DFT results

When the initial uptake of MoOF4 after the inhibitor acetic acid (100 Pa; a layer with a one-molecule gap in each cell wherever it stays) on bare W(110) versus amorphous Si3N4 with 4.3 NH2 and 4.3 NH per nm² (p_precursor = 10 Pa) is calculated with transition-state theory on r²SCAN+rVV10 (no better than guessing on published processes) (remark: this method missed its lab check on sticking probabilities; first steps on ideal surfaces, not a film's selectivity; one patch of a glass that a learned potential made; the slab has a lower form; this approach missed its lab check on selectivity; uptake on Si3N4 may be too low; uptake on W(110) is rough), the log10 of the W(110)/Si3N4 uptake rate ratio at 250 °C is 2.5 and the log10 of the W(110)/Si3N4 uptake rate ratio at 400 °C is 2.7.